Computed values

A neutral Zn-on-Hg antisite (Zn(Hg)) in ordered Cd₀.₂₅Hg₀.₅Zn₀.₂₅Te (P4̄2m) (supercell of 32 atoms) was studied in DFT (r2SCAN), where its calculated widest DOS gap near the Fermi level E_F equals 0.451 eV and its calculated E_LUMO − E_HOMO equals 0.451 eV.